Calculated properties

Q: What does r²SCAN+U+rVV10 give for Mn4NCl5 (C2/m)?
A: The V/N is 18.8 A^3/atom.

Q: What does r²SCANh give for SrAg6O8 (Fm-3m)?
A: The V/N is 16.6 A^3/atom.

Q: What does DFT-PBE give for zinc hexafluorozirconate (ZnZrF6) (R-3)?
A: The V/N is 16.6 A^3/atom.

Q: What does DFT-PBE give for Mn2NCl (R-3m)?
A: The V/N is 13.6 A^3/atom.